crystal; case; theory; remark; result
unsupported 6-cation-layer HfO2 (101) slab cleaved from the tetragonal P42/nmc phase; indexing cell: 3.6 × 3.6 × 5.2 Å, surfaces: bare, defects per 45 Å² cell: 2 Gd_Hf and 1 V_O, dopant position: second cation layer; one-shot HSE06 on r²SCAN+rVV10 orbitals and geometries; "not checked against measurements; the doped film is only metastable"; energy of solution of bixbyite Gd2O3 with formation of monoclinic HfO2 -0.756 eV per Gd
free-standing Hf0.5Zr0.5O2 slab (parent phase: monoclinic P21/c, orientation: (-111), cation layers: 6); Hf and Zr in alternate planes, bare, doped with 2 Gd for Hf and 1 O vacancy per 44 Å² cell, dopants in the outermost cation layer; LDA on r²SCAN+rVV10 geometries; not checked against measurements; "energy of solution of bixbyite Gd2O3 with formation of monoclinic HfO2 -0.472 eV per Gd; Δ(E_vac,near − E_vac,far) on doping (faces near to and far from the dopants) -1.11 eV"
a free-standing (100) film of 6 cation layers cut from polar orthorhombic (Pca21) ZrO2; polar axis c, 1×2 cell, bare, doped with 2 Gd for Zr and 1 O vacancy per 51 Å² cell, dopants in the outermost cation layer; one-shot HSE06 on r²SCAN+rVV10 orbitals and geometries; "not checked against measurements; the doped film is only metastable"; energy of solution of bixbyite Gd2O3 with formation of monoclinic ZrO2 0.204 eV per Gd